Calculations on a (101)-oriented surface of Ag2InBSe4 in I-4 (outermost layer Ag, subsurface Se, from the bulk band edges) with HSE06 yield a VBM depth below vacuum of 5.77 eV.
With r2SCAN, we obtain for the (110) surface of MgCd2O3 in Cmc21 (ending in MgCdO over O, from the bulk band edges) a VBM depth below vacuum of 5.91 eV.
Calculations on a (10-11)-oriented surface of Ca4PdO6 in R-3c (outermost layer Ca, subsurface O, from the bulk band edges) with HSE06 yield a VBM depth below vacuum of 5.58 eV.
With r²SCAN+rVV10, we obtain for a (110)-oriented surface of spinel Y2CdS4 (outermost layer half a layer of Y, subsurface S, from the bulk band edges) a VBM depth below vacuum of 5.58 eV.
With r²SCAN+rVV10, we obtain for the (10-1) surface of C6H6CuN8O4 in P21/c (ending in OH over N, from the bulk band edges) a VBM depth below vacuum of 6.13 eV.
With HSE06, we obtain for a (001)-oriented surface of CaP4 in P21/c (outermost layer half a layer of P, subsurface P and P, from the bulk band edges) a VBM depth below vacuum of 5.51 eV.
With r2SCAN, we obtain for a (001)-oriented surface of barium tetraborate (BaB4O7) in Pnma (outermost layer BaB2O3 (out of BaB4O3), subsurface 2 B (out of BaB4O3), 4 O, 4 O, BaB4O3 and BaB4O3, from the bulk band edges) a VBM depth below vacuum of 5.58 eV.
With r2SCAN, we obtain for a (10-1)-oriented surface of Sr2CaMoO6 in P21/c (outermost layer O, subsurface O and O, from the bulk band edges) a VBM depth below vacuum of 6.30 eV.
With HSE06, we obtain for the (001) surface of C12H12CdI2N6 in P-1 (ending in I over Cd, from the bulk band edges) a VBM depth below vacuum of 7.04 eV.
Calculations on a (110)-oriented surface of Cu2Nb8O21 in C2/m (outermost layer O, subsurface O and Nb2O, from the bulk band edges) with r2SCAN yield a VBM depth below vacuum of 5.25 eV.
With r²SCAN+rVV10, we obtain for the (112) surface of CaBiS2F in P4/nmm (ending in S (out of CaS) over Bi, half a plane of F, S, Ca (out of CaS) and CaS, from the bulk band edges) a VBM depth below vacuum of 5.00 eV.
With r2SCAN, we obtain for the (101) surface of Ti2Ni2GaSb in I-42d (ending in TiSb over Ni and TiGa, from the bulk band edges) a VBM depth below vacuum of 4.59 eV.
With r2SCAN, we obtain for the (010) surface of LaCuW2O8 in P-1 (ending in O over O, from the bulk band edges) a VBM depth below vacuum of 5.49 eV.
Calculations on a (0001)-oriented surface of Ba3Sc4O9 in R-3m (outermost layer Sc, subsurface 3 O, from the bulk band edges) with r2SCAN yield a VBM depth below vacuum of 2.30 eV.
Calculations on the (010) surface of C30H28CuN8O6S2 in P-1 (ending in H (out of H2N) over C, HN (out of H2N), C, C, H, C, C, HO2, C, H, N, C, N, C2H3O, C, C2H2, C, H, H, 2 H and 2 C, from the bulk band edges) with r²SCAN+rVV10 yield a VBM depth below vacuum of 6.69 eV.
With HSE06, we obtain for a (110)-oriented surface of titanite-type CaAlTaO5 (outermost layer O, subsurface Ca, from the bulk band edges) a VBM depth below vacuum of 7.74 eV.
Calculations on a (10-12)-oriented surface of TbAl3Cl12 in P3112 (outermost layer Cl, subsurface 2 Cl, from the bulk band edges) with HSE06 (remark: 4f levels left out) yield a VBM depth below vacuum of 9.03 eV.
With HSE06, we obtain for a (110)-oriented surface of C8H8BF2LiN2O4 in P21/m (outermost layer H (out of COH), subsurface 2 H (out of COH3), N (out of NF), C, F, C, CH (out of CH2), CH2, C, BO (out of BOF) and C, from the bulk band edges) a VBM depth below vacuum of 8.45 eV.
Calculations on the (0001) surface of PbSb2O6-type CaSb2O6 in P-31m (ending in half a plane of Ca over 3 O, from the bulk band edges) with HSE06 yield a VBM depth below vacuum of 6.73 eV.
With r²SCAN+U, we obtain for the (100) surface of BaLa2NiO5 in Immm (ending in BaLa2NiO5 over BaLa2NiO5, from the bulk band edges) a VBM depth below vacuum of 3.78 eV.
Calculations on the (001) surface of Ba2(O2)F2 in C2/m (ending in F over Ba, from the bulk band edges) with HSE06 yield a VBM depth below vacuum of 5.32 eV.
With r2SCAN, we obtain for a (11-20)-oriented surface of ordered ZnSe0.25S0.75 in R3m (outermost layer Zn4SeS3, subsurface Zn4SeS3, from the bulk band edges) a VBM depth below vacuum of 5.93 eV.
With r²SCAN+U, we obtain for a (11-1)-oriented surface of Ag2CuFeF7 in C2/c (outermost layer 2 F, subsurface Ag2Fe (out of Ag3Fe) and F, from the bulk band edges) a VBM depth below vacuum of 6.46 eV.
Calculations on a (11-20)-oriented surface of Ba(BF4)(PF6) in P-62m (outermost layer 2 F, subsurface BF2 and 2 F, from the bulk band edges) with r2SCAN yield a VBM depth below vacuum of 11.27 eV.
Calculations on a (100)-oriented surface of La2SnS5 in Pbam (outermost layer S, subsurface S and La, from the bulk band edges) with r2SCAN yield a VBM depth below vacuum of 5.81 eV.
With r²SCAN+U, we obtain for the (101) surface of FeV2O4 in I41/a (ending in half a plane of V over Fe, from the bulk band edges) a VBM depth below vacuum of 3.63 eV.
With HSE06, we obtain for a (041)-oriented surface of TlFe2S2 in Cmcm (outermost layer S, subsurface 2 Fe, from the bulk band edges) a VBM depth below vacuum of 4.64 eV.
Calculations on the (101) surface of MgHgCd2Se4 in I-42m (ending in half a plane of Hg over Se, from the bulk band edges) with r²SCAN+rVV10 yield a VBM depth below vacuum of 6.36 eV.
Calculations on a (101)-oriented surface of Ag2GaAlTe4 in I-4 (outermost layer Te, subsurface Al, from the bulk band edges) with r²SCAN+rVV10 yield a VBM depth below vacuum of 5.31 eV.
Calculations on a (100)-oriented surface of zinc selenide (ZnSe) (outermost layer half a layer of Zn, subsurface Se, from the bulk band edges) with HSE06 yield a VBM depth below vacuum of 5.94 eV. As measured, ZnSe (F-43m) has an ionisation energy of 6.82 eV (vacuum-cleaved surface).
Calculations on a (10-10)-oriented surface of yttrium oxycyanamide (Y2O2(CN2)) in P63/mmc (outermost layer half a layer of CN2, subsurface YO, from the bulk band edges) with r2SCAN yield a VBM depth below vacuum of 6.11 eV.
With HSE06, we obtain for the (110) surface of Ba2BiIrO6 in P-1 (ending in O over 2 Ba, from the bulk band edges) a VBM depth below vacuum of 2.87 eV.